Computed values

Al2SbAs (space group P-4m2)
functional: LDA
mixing energy relative to AlAs and AlSb in the F-43m structure: 33.61 meV/atom

Ag3 Mg4 Pd1 Sb4 (space group P-43m)
functional: PBEsol
computed VBM–CBM gap: 0.00 eV